ordered Cd₀.₅Zn₀.₅O in Pna2₁ by MACE-MPA-0 (machine-learned potential) → energy of formation -1.36 eV/atom
MnPbTeO₆ in P312, (112̄0) slab, film thickness 5.1 Å by r2SCAN+rVV10 (remark: not the ground state; doubtful: it includes the strain energy of another functional's geometry) → surface energy 1.25 J/m2
TiSn₃S₇Te in P3m1, As_S defect (site 2 of 7), 1 of 21 replaced by GGA-PBEsol (remark: doubtful: it includes the strain energy of another functional's geometry) → substitution energy 1.82 eV
NbPt3Al2 in P4/mmm by HSEsol+SOC → density of states within about 0.2 eV of the Fermi level 0.334 states/eV per atom